r2SCAN+U predicts that GdCrTeO6 (space group P-31c) has a nearest neighbours (Te–O) of 1.93 Å, a nearest neighbours (Cr–O) of 1.99 Å and a nearest neighbours (Gd–O) of 2.34 Å.